At the GGA-PBE level, tetragonal CaMo$_2$P$_2$ in I4/mmm, No. 139 shows a crystallographic density D$_x$ of 5.56 g/cm³, an atomisation energy per atom of 4.90 eV per atom and a density of states at the Fermi energy of 0.79 per eV per atom. At the r²SCAN level, hexagonal delafossite CuScO$_2$ shows a crystallographic density D$_x$ of 4.59 g/cm³, a formation energy with respect to competing phases of 12 meV per atom and an atomisation energy per atom of 5.99 eV per atom. At the r2SCAN+rVV10 level, rhombohedral CdCl$_2$ in R-3m, No. 166 shows a crystallographic density D$_x$ of 4.11 g/cm³, a formation energy with respect to competing phases of -135 meV per atom and an atomisation energy per atom of 2.75 eV per atom. In the lab, it shows a density of 4.05 g/cm³ (given as relative density) and a cohesive energy of 2.57 eV per atom (heats of formation). At the r²SCAN level, CdZnTe2 in I-42d shows a crystallographic density D$_x$ of 5.67 g/cm³, a formation energy with respect to competing phases of 4 meV per atom and an atomisation energy per atom of 2.33 eV per atom. According to r²SCAN, hexagonal RbYO$_2$ in P6$_3$/mmc, No. 194 has a crystallographic density D$_x$ of 5.03 g/cm³ and an atomisation energy per atom of 5.59 eV per atom. At the r²SCAN level, parkerite-type Pd$_3$Bi$_2$Se$_2$ shows a crystallographic density D$_x$ of 9.52 g/cm³, a formation energy with respect to competing phases of -1 meV per atom, an atomisation energy per atom of 3.51 eV per atom and a density of states at the Fermi energy of 0.28 per eV per atom. According to r²SCAN, orthorhombic RuIr in Pmma, No. 51 has a crystallographic density D$_x$ of 17.59 g/cm³, a formation energy with respect to competing phases of -4 meV per atom, an atomisation energy per atom of 6.76 eV per atom and a density of states at the Fermi energy of 0.87 per eV per atom. At the r²SCAN level, orthorhombic ZrIrGe in Pnma, No. 62 shows a crystallographic density D$_x$ of 11.75 g/cm³, a formation energy with respect to competing phases of -96 meV per atom, an atomisation energy per atom of 6.53 eV per atom and a density of states at the Fermi energy of 0.58 per eV per atom. According to vdW-DF3-opt2, TlBiCl6 in C2 has a crystallographic density D$_x$ of 4.44 g/cm³ and a formation energy with respect to competing phases of 7 meV per atom. At the r²SCAN level, orthorhombic La$_4$NiC in Cmcm, No. 63 shows a crystallographic density D$_x$ of 6.24 g/cm³, a formation energy with respect to competing phases of 104 meV per atom, an atomisation energy per atom of 4.78 eV per atom and a density of states at the Fermi energy of 0.96 per eV per atom. At the r2SCAN+rVV10 level, orthorhombic Zr$_2$Ga$_2$SiTe in Cmcm, No. 63 shows a crystallographic density D$_x$ of 6.74 g/cm³, an atomisation energy per atom of 4.89 eV per atom and a density of states at the Fermi energy of 0.428 per eV per atom. According to r²SCAN, tetragonal Pt$_2$PdGa in P4/mmm, No. 123 has a crystallographic density D$_x$ of 15.86 g/cm³, a formation energy with respect to competing phases of 33 meV per atom, an atomisation energy per atom of 5.03 eV per atom and a density of states at the Fermi energy of 0.86 per eV per atom.